Computed values

According to LDA, ScTiCu4Al2 [P4/mmm] has a computed energy gap of 0.00 eV. According to PBEsol, In4NP2Bi [P3m1] (remark: without LO-TO splitting) has a maximum zone-center phonon frequency (no LO-TO splitting) of 506 1/cm. At the r2SCAN level, rock-salt germanium selenide shows a density ρ of 5.676 g/cm³, a ⟨dNN⟩ of 2.810 angstrom, a cell length a of 5.619 angstrom and a Se-site bond length averaged over the 6 nearest neighbours of 2.810 angstrom. Experiment gives it a = 5.73 Å (high-temperature cubic B1). Experiment gives GeSe (orthorhombic, Pnma) a density of 5.529 g/cm³. According to HSE06+D3(BJ), SbAsTe3 [C2/m] has a computed energy gap of 0.50 eV.